| compound | symmetry | case | method | remark | result |
|---|---|---|---|---|---|
| bare rutile SnO2(110) | - | ordered monolayer of the phosphonic acid C10H6F17O3P (R-PO(OH)2 → RPO3H* + H*, R = 1H,1H,2H,2H-perfluorodecyl, H* on a surface anion), Γ = 2.33 molecules nm⁻², 1/cell | optB88-vdW on rev-vdW-DF2 geometries | this kind of calculation missed its lab check; sensitive to the slab's thickness; such changes were mostly too negative; protons moved, so the layer isn't quite the equation's product | work function change upon coating (vacuum level shift, no band bending) 0.01 eV |
| Na-doped ZnTe (F-43m, 6.25% of Zn sites substituted, 1.1×10²¹ cm⁻³) | - | periodically arranged neutral impurities, cell dimensions from r2SCAN+rVV10 for the undoped crystal, no spin-orbit interaction | TASK on r²SCAN geometries | not checked against measurements | height of the L valley above the bottom of the conduction band in the pure host 0.263 eV; L-valley energy shift with respect to the CB edge due to doping -0.014 eV |
| SiH3CH3(a) → CH3(a) + SiH3(a) on Si-terminated NbSi2(10-12) with 7.8 adsorbed CH3O per nm² | - | periodic surface cell of 1.53 square nanometres | optB88-vdW//rev-vdW-DF2 | the same calculation in rev-vdW-DF2 missed its lab check on clean surfaces' barriers; the surface itself rearranges; the layer rearranges into a higher form than its reference, and a lower one may exist; the clean surface was searched harder than the layer; only an estimate, as no saddle converged; it binds differently on the clean surface | change in transition-state energy from the clean surface, with both energies relative to the gas 1.53 eV |
| cubic ordered In0.25Al0.75As | P-43m | lead substitutional on aluminum (PbAl), ordered alloy, elemental reference states for all atomic chemical potentials | hybrid DFT (HSE06) | not checked against measurements | E_form (EF at midgap) 2.02 eV; q minimizing the formation energy E_f(q) at EF = Eg/2 above the VBM 1 e; defect formation energy at the valence band maximum (q = +1) 0.94 eV; defect formation energy at the valence band maximum (q = 0) 2.35 eV; defect formation energy at the valence band maximum (q = -1) 4.13 eV |
| near-interface interstitial H atom in the SiO2-on-GaN(1-100) stack | - | in GaN, 1.3 Å from interface 2, +1 charge state attached to 1 N, -1 charge state attached to 3 Ga | TASK | one site in one model; a metastable level in HSE06; the H stays a proton, with its electrons on the stack's own atoms; the same calculation in HSE06 missed its lab check | +1/0 CTL relative to the GaN VBM 2.66 eV |
| 2H-WSe2 (P63/mmc) with Ti on 4.17% of the W sites (6.7×10²⁰ cm⁻³) | - | bulk layered crystal, periodic array of neutral dopants, at the undoped r2SCAN+rVV10 lattice, no spin-orbit coupling | LAK on r²SCAN+rVV10 geometries | not checked against measurements; its carriers are neither clearly free nor bound | total magnetization per dopant atom 1.37 μ_B; on-site magnetic moment of titanium 0.17 μ_B; magnetic moment on the nearest neighbors of Ti 0.02 μ_B |
| SiO2 on Si(001) under 1.5% biaxial tension | - | Si atom (bonded to 1 O at 1.66 Å and 3 Si at 2.34 to 2.39 Å; 2.4 Å from the defect's centre; 3.5 Å into the Si from the interface) at a Si vacancy (charge +2; 2.1 Å into the Si from the interface) in a stack | HSE06 ΔSCF | atoms' shifts narrowly missed their lab check; one small model of the interface; atoms move off their sites; the frozen core made Si's shifts 12% too large in test molecules | Si 2p binding energy shift with respect to the same atom without the defect 1.70 eV |
| reaction Ir(MeCp)(chd)(g) + 41/3 O2(g) → Ir(s) + 12 CO2(g) + 25/6 H2(g) + 10/3 H2O(g) | - | chd: 1,3-cyclohexadiene | ωB97M-V with measured sublimation enthalpies | this method missed its lab check | enthalpy of reaction at 298 K -58.11 eV |
| Cl-terminated Si0.5Ge0.5(100)-(2×1) with one Cl per dimer atom | - | etch step (*Si)2SiCl2 + HCl(g) → (*Si)SiCl3 + *SiH (HCl breaking the Si-Si back bond; once the site has reacted with 1 HCl), silicon atom with starting bonds of 2.06 and 2.07 Å to chlorine and 2.36 and 2.38 Å to silicon, losing the 2.38 Å bond, 1.22 nm² simulation cell | r²SCAN+rVV10 | this method missed its lab check on barriers; includes the strain of a crowded layer; one random arrangement of the alloy; other bonds change too | activation energy Ea with respect to the adsorbed reactant state 1.69 eV; transition-state energy relative to the separated reactants 1.51 eV; ΔE‡_rev 0.76 eV; ΔE‡_overall (maximum of Ej − Ei with state j after state i) 1.69 eV |
| amorphous Ga-Zn-O with Ga:Zn = 5:1 | - | 13 O atoms (those within 4 Å of the defect) at interstitial H (charge -1; as H on metal; nearest metals Ga at 1.7 Å, Ga at 1.9 Å, Ga at 2.7 Å, Ga at 3.3 Å and Ga at 3.4 Å) | DFT (r2SCAN) | not checked against measurements; a learned potential made the glass; usually not the lowest form at this charge; without the cell's charged background, about 0.2 eV higher per unit of positive charge | average defect-induced change in the initial-state O 1s binding energy of the same atoms -0.19 eV |
| amorphous In-Ga-Zn oxide (In:Ga:Zn = 3:1:1) | - | Zn atom (bonded to 3 O; 3.36 Å from the defect) at an O vacancy holding one H (charge -1; as H on metal; the missing O was bonded to 2 In and 2 Zn; nearest metals Zn at 1.7 Å, In at 2.2 Å, Zn at 2.3 Å, In at 2.6 Å and Zn at 3.7 Å) | LAK on r²SCAN geometries | such values missed their lab check; a learned potential made the glass; it may ionize in a larger cell; metals trap two of the electrons, and in HSE06 such forms are almost never as stable as charge +1 | ⁶⁷Zn quadrupole coupling constant (C_Q) 47.0 MHz |
| indium(III) phosphide | - | tungsten substitutional on indium (WIn), charge-neutral paramagnetic centers with 1 unpaired electron, N_def = 1×10^20 cm^-3 | HSE06 (partly with r²SCAN force constants) + T-matrix and Boltzmann transport | the same calculation in r2SCAN missed its lab check; leaves out scattering by the defect's spin or reorientation; from a small supercell, whose images affect the defect strongly | average inverse relaxation time for phonon-defect scattering at 0.5 THz (force-constant change ΔK only) 0.020 ns⁻¹; average inverse relaxation time for phonon-defect scattering at 1 THz (force-constant change ΔK only) 0.65 ns⁻¹; average inverse relaxation time for phonon-defect scattering at 1.5 THz (force-constant change ΔK only) 14 ns⁻¹; average inverse relaxation time for phonon-defect scattering at 2 THz (force-constant change ΔK only) 54 ns⁻¹; average inverse relaxation time for phonon-defect scattering at 3 THz (force-constant change ΔK only) 67 ns⁻¹ |
| hydroxylated bixbyite In2O3(111) with 3.4 bridging OH/nm² | - | reaction O-GaCl2* + H2O → O-GaCl(OH)* + HCl (co-reactant's ligand exchange; following O-H* + GaCl3 → O-GaCl2* + HCl; the grafted Ga is bonded to one O and one OH of the surface), 1.78 nm² simulation cell | ωB97M-V//r²SCAN+rVV10 | r2SCAN+rVV10 missed its lab check on barriers; a lower path may exist; the barrier may be largely the molecule's release from another site | energy barrier measured from the adsorbed state 1.44 eV; transition-state energy relative to the separated reactants 0.36 eV; ΔE‡_rev, largest rise from a minimum to a saddle 0.13 eV; effective energy barrier including the desorption step (largest climb from any state to any later state) 1.74 eV |
| bare Pd(111) surface | - | ordered monolayer of the phosphonic acid C4H11O3P (R-PO(OH)2 → RPO3H* + ½ H2, R = butyl), Γ = 4.36 molecules nm⁻², 2/cell | rev-vdW-DF2 | this kind of calculation missed its lab check; r2SCAN+rVV10's magnetism here may be an artefact | ML thickness (top atom of uncoated substrate to top atom of film, leaving out H) 7.1 Å |
| ZrSiO4 | I41/amd | P on Si's site, charge 0, spin 1/2, about Cs symmetry, nucleus: Si with 4 O at 1.61 to 1.63 Å, 3.67 Å from the atom with the most spin, mean of 2 alike | r²SCAN on HSE06 geometries | this charge is never the stable one | local spin population from Voronoi analysis 0.005 electrons |
| wurtzite GaN | P63mc | Ca on Ga's site next to Fe on Ga's site, charge 0, spin 2, about Cs symmetry, nucleus: Ga with 4 N at 1.92 to 1.96 Å, 3.25 Å from the atom with the most spin, mean of 2 alike | r²SCAN on HSE06 geometries | the isotropic part lacks core polarization; in a test radical the isotropic part was over 25% off the all-electron value | ⁶⁹Ga isotropic hyperfine coupling 17.2 MHz; axial hyperfine coupling constant b of ⁶⁹Ga (with A∥ = a + 2b) 2.51 MHz |
| an extra Rh atom in amorphous AlN | - | Fermi level at mid-gap | PBEsol on r²SCAN geometries | not checked against measurements; a learned potential made the glass; no lower charge was tried | ground-state charge state -1 e |
| amorphous InGaZnO4 with 6.9 OH per nm² | - | band of the Ga-O stretch of OH bonded to Ga (one mode per cell) at the reacting site before the step O-H* + SiH3(NiPr2) → O-SiH3* + HNiPr2, 1.2 nm² cell | r²SCAN+rVV10 | such values missed their lab check in r2SCAN+rVV10; one small patch, and a learned potential made the glass | harmonic vibrational wavenumber ν̃ 683 cm-1; ω_harm (D in place of H) 668 cm-1 |
| HCHO on PF3-precovered Mo(110) (3.6 PF3/nm²) | - | periodic surface cell of 1.12 square nanometres | rev-vdW-DF2 | - | d_min(C–Mo), adsorbate C to surface Mo 2.30 Å; d_min(H–Mo), adsorbate H to surface Mo 2.09 Å; d_min(O–Mo), adsorbate O to surface Mo 2.07 Å; length of the longest C-H bond within the adsorbed species 1.15 Å; C-O bond length of the adsorbed species 1.44 Å |
| O vacancy in the interfacial region between HfO2 and the Ga-terminated GaAs(001) substrate | - | 4.4 Å into the amorphous HfO2 from interface 2, the lower cation-terminated (001) face of GaAs against HfO2, at a site bonded to 3 Hf | HISS | one site in one model; one charge is only metastable; a lower structure may be missing; the same calculation in HSE06 missed its lab check | +2/+1 CTL relative to the GaAs VBM 1.77 eV |
| alpha-Al2O3 | R-3c | Ga on Al's site next to La on Al's site, charge +1, spin 1/2, about C1 symmetry, nucleus: Al with 6 O at 1.79 to 2.04 Å, 2.0 Å from the atom with the most spin | DD-PBE0 on HSE06 geometries | - | ²⁷Al CQ 5.52 MHz; local spin population from Voronoi analysis -0.008 electrons |
| amorphous GeSe network | - | reaction Ge-Se + H2 → Ge-H + H-Se of one molecule with one Ge-Se bond, lowest of all such bonds tested | r²SCAN on r²SCAN+rVV10 geometries | the same calculation in r2SCAN+rVV10 missed its lab check on reaction energies; a learned potential made the glass | ΔEr with respect to the isolated gas molecule and the empty glass host (exothermic if < 0) 0.18 eV |
| NH2/NH-terminated β-Si3N4(0001) (6.0 and 6.0 nm⁻², respectively) | - | reaction N-Zr(C5H5)(NH2)2* + NH3 → N-Zr(NH2)3* + CpH (co-reactant's ligand exchange; following N-H* + ZrCp(NMe2)3 → N-Zr(C5H5)(NMe2)2* + HNMe2 and then N-Zr(C5H5)(NMe2)2* + NH3 → N-Zr(C5H5)(NH2)(NMe2)* + HNMe2 and then N-Zr(C5H5)(NH2)(NMe2)* + NH3 → N-Zr(C5H5)(NH2)2* + HNMe2; the grafted Zr is bonded to one NH of the surface), computational cell spanning 1.50 nm^2 | transition-state theory on HSE06-D3(BJ)//r²SCAN+rVV10 | r2SCAN+rVV10 missed its lab check on barriers; a higher saddle may lie on the way | lg(k/s⁻¹) for passage over the barrier from the adsorbed state at 300 °C -2.4; lg(k/s⁻¹) for passage over the barrier from the adsorbed state at 400 °C 0.1 |
| amorphous Ga-Zn-O with Ga:Zn = 1:1 | - | Zn atom (neighbours O at 1.96, 1.99 and 2.10 Å; H at 1.57 Å; nearest metal Zn at 2.59 Å; 1.57 Å from the defect) at interstitial H (charge -1; as H on metal; nearest metals Zn at 1.6 Å, Zn at 2.0 Å, Zn at 3.2 Å, Ga at 3.2 Å and Zn at 3.5 Å) | HSE06 ΔSCF on r²SCAN geometries | not checked against measurements; a learned potential made the glass; usually not the lowest form at this charge; without the cell's charged background, about 0.2 eV higher per unit of positive charge | core-electron binding energy shift ΔCEBE of Zn 2p from the Zn mean in the defect-free film -0.18 eV |